DFT results

* AlICl2 (C2/m, No. 12): r²SCAN+D4 lattice energy 72.6 kJ/mol
* AlSb2Te2Br5 (P-1, No. 2): r²SCAN+D4 lattice energy 220.3 kJ/mol
* β-P4S5: r²SCAN+D4 lattice energy 118.8 kJ/mol
* C4Cl4 (P-1, No. 2): r²SCAN+rVV10 lattice energy 74.6 kJ/mol
* SbCl5 (C2/m, No. 12): r²SCAN+D4 lattice energy 96.4 kJ/mol
* P3O5F3 (Cm): r²SCAN+D4 lattice energy 85.2 kJ/mol, lattice energy without dispersion correction 44.6 kJ/mol
* Hg7O6Cl2 (P-1, No. 2): r²SCAN+rVV10 lattice energy 578.6 kJ/mol
* OsC3O3I2 (C2/m, No. 12): r²SCAN+D3 lattice energy 136.4 kJ/mol